Calculated properties

According to TASK on r2SCAN+rVV10 geometries, γ-InSe (R3m) doped with Sn on 2% of the In sites (3.4×10²⁰ cm⁻³) (bulk layered crystal, periodic array of neutral dopants, site beside 3 Se and 1 In (in its layer's upper half, along z), at the undoped r2SCAN+rVV10 lattice, site symmetry m, no spin-orbit coupling) (remark: not checked against measurements; another form is close in energy, and other methods may prefer it) has a doping-induced shift of the lowest level of the split conduction band edge (minority spin) of -0.140 eV, a spectral weight w of the lowest-lying sublevel of the minority-spin conduction-band edge of 68 %, a shift of the second-lowest minority-spin CBM-derived level upon doping of 0.214 eV and a host CBM character of the second-lowest CBM-derived minority-spin level of 30 %.

According to TASK on r2SCAN geometries, molybdenum-doped cubic SrTiO3 (space group Pm-3m), 12.5% Ti-site substitution, 2.1×10²¹ cm⁻³ (neutral dopants arranged periodically, fixed undoped r2SCAN cell, without spin-orbit interaction) (remark: not checked against measurements; its carriers are neither clearly free nor bound; the conduction band edge is ill-defined) has a change in energy on doping of the lowest component of the split majority-spin conduction band edge of -0.878 eV, a spectral weight (lowest level of the split CB edge, majority spin) of 48 %, a majority-spin energy shift due to doping of the second-lowest-lying level of the split conduction band bottom of 0.081 eV and a second-lowest split CB-edge level spectral weight, majority spin of 44 %.

According to TASK on r2SCAN geometries, AlN (P63mc) with Si on 6.25% of the Al sites (3.0×10²¹ cm⁻³) (periodic array of neutral dopants, at the undoped r2SCAN lattice, site symmetry 3m, no spin-orbit coupling) (remark: not checked against measurements; another form is close in energy, and other methods may prefer it; its carriers are neither clearly free nor bound; the conduction band edge is ill-defined) has a ΔE of the lowest split CBM level (doped minus undoped) of -0.985 eV, a Bloch spectral weight of the lowest-lying level of the split CB edge of 32 %, a ΔE_C on doping, 2nd-lowest sublevel of the split edge of 0.113 eV and a spectral weight of the second-lowest level of the split conduction band edge of 61 %.

At the HSE06 on r2SCAN geometries level, GaP (space group F-43m) doped with 7.7×10²⁰ cm⁻³ S occupying 3.12% of the P sublattice (neutral dopants arranged periodically, fixed undoped r2SCAN cell, without spin-orbit interaction) (remark: not checked against measurements) shows a ΔE of the lowest split CBM level (doped minus undoped) of -0.085 eV, a Bloch spectral weight of the lowest-lying level of the split CB edge of 82 %, a ΔE_C on doping, 2nd-lowest sublevel of the split edge of 0.205 eV and a spectral weight of the second-lowest level of the split conduction band edge of 13 %.

According to HSE06 on r2SCAN geometries, GaSb (F-43m) with Se on 6.25% of the Sb sites (1.1×10²¹ cm⁻³) (periodic array of neutral dopants, at the undoped r2SCAN+rVV10 lattice, no spin-orbit coupling) (remark: not checked against measurements) has a ΔE of the lowest split CBM level (doped minus undoped) of -0.417 eV, a Bloch spectral weight of the lowest-lying level of the split CB edge of 83 %, a ΔE_C on doping, 2nd-lowest sublevel of the split edge of 0.722 eV and a spectral weight of the second-lowest level of the split conduction band edge of 10 %.

According to TASK on r2SCAN geometries, Mn-substituted SiGe (F-43m, Ge-site dopant fraction 6.25%, dopant concentration 1.5×10²¹ cm⁻³) (chemically ordered alloy, periodic neutral impurities, r2SCAN lattice of the undoped host, spin-orbit coupling neglected) (remark: not checked against measurements; its carriers are neither clearly free nor bound) has a doping-induced shift of the lowest level of the split conduction band edge (minority spin) of -0.118 eV, a spectral weight w of the lowest-lying sublevel of the minority-spin conduction-band edge of 71 %, a shift of the second-lowest minority-spin CBM-derived level upon doping of 0.654 eV and a host CBM character of the second-lowest CBM-derived minority-spin level of 17 %.

At the LAK on r2SCAN geometries level, Si-substituted diamond (Fd-3m, Si/(Si+C) = 0.781%, Si content 1.4×10²¹ cm⁻³) (neutral dopants arranged periodically, fixed undoped r2SCAN cell, without spin-orbit interaction) (remark: not checked against measurements) shows a ΔE of the lowest split CBM level (doped minus undoped) of -0.050 eV, a Bloch spectral weight of the lowest-lying level of the split CB edge of 62 %, a ΔE_C on doping, 2nd-lowest sublevel of the split edge of 0.018 eV and a spectral weight of the second-lowest level of the split conduction band edge of 37 %.

According to LAK on r2SCAN geometries, GaSb (space group F-43m) doped with 2.7×10²⁰ cm⁻³ O occupying 1.56% of the Sb sublattice (neutral-dopant supercell, cell held at the pristine r2SCAN+rVV10 lattice, point symmetry 3m at the site, spin-orbit coupling omitted) (remark: not checked against measurements; another form is close in energy, and other methods may prefer it; the conduction band edge is ill-defined) has a ΔE of the lowest split CBM level (doped minus undoped) of -0.889 eV, a Bloch spectral weight of the lowest-lying level of the split CB edge of 18 %, a ΔE_C on doping, 2nd-lowest sublevel of the split edge of 0.048 eV, a spectral weight of the second-lowest level of the split conduction band edge of 56 %, a doping-induced shift of the third-lowest CBM sublevel of 0.101 eV and a spectral weight of level 3 (third-lowest in energy) of the split conduction band edge of 7 %.

According to LAK on r2SCAN geometries, N-substituted ZnTe (F-43m, Te-site dopant fraction 6.25%, dopant concentration 1.1×10²¹ cm⁻³) (neutral dopant repeated periodically, cell clamped at the dopant-free r2SCAN+rVV10 lattice, SO coupling ignored) (remark: not checked against measurements) has a ΔE of the lowest split CBM level (doped minus undoped) of -0.636 eV, a Bloch spectral weight of the lowest-lying level of the split CB edge of 71 %, a ΔE_C on doping, 2nd-lowest sublevel of the split edge of 0.806 eV, a spectral weight of the second-lowest level of the split conduction band edge of 15 %, a doping-induced shift of the third-lowest CBM sublevel of 1.204 eV and a spectral weight of level 3 (third-lowest in energy) of the split conduction band edge of 10 %.

At the TASK on r2SCAN+rVV10 geometries level, 2H-MoTe2 (P63/mmc) with a substitutional N_Te density of 5.4×10²⁰ cm⁻³ (2.08% of the Te sublattice) (bulk layered material, ordered neutral dopants, lattice constants fixed at pristine r2SCAN+rVV10 values, SOC neglected) (remark: not checked against measurements; its carriers are neither clearly free nor bound) shows a doping-induced shift of the lowest level of the split conduction band edge (minority spin) of -0.029 eV, a spectral weight w of the lowest-lying sublevel of the minority-spin conduction-band edge of 16 %, a shift of the second-lowest minority-spin CBM-derived level upon doping of 0.087 eV and a host CBM character of the second-lowest CBM-derived minority-spin level of 64 %.

At the HSE06 on r2SCAN geometries level, InP (space group F-43m) doped with 6.1×10²⁰ cm⁻³ Cl occupying 3.12% of the P sublattice (periodic array of neutral dopants, at the undoped r2SCAN+rVV10 lattice, site symmetry m, no spin-orbit coupling) (remark: not checked against measurements; the host is distorted throughout the cell) shows a ΔE of the lowest split CBM level (doped minus undoped) of -1.254 eV, a Bloch spectral weight of the lowest-lying level of the split CB edge of 7 %, a ΔE_C on doping, 2nd-lowest sublevel of the split edge of 0.106 eV and a spectral weight of the second-lowest level of the split conduction band edge of 78 %.

At the TASK on r2SCAN geometries level, MgZnO2 (Pmc21) with In on 3.12% of the Mg sites (6.6×10²⁰ cm⁻³) (ordered alloy, periodic array of neutral dopants, at the undoped r2SCAN lattice, no spin-orbit coupling) (remark: not checked against measurements) shows a ΔE of the lowest split CBM level (doped minus undoped) of -0.267 eV, a Bloch spectral weight of the lowest-lying level of the split CB edge of 90 %, a ΔE_C on doping, 2nd-lowest sublevel of the split edge of 1.203 eV and a spectral weight of the second-lowest level of the split conduction band edge of 9 %.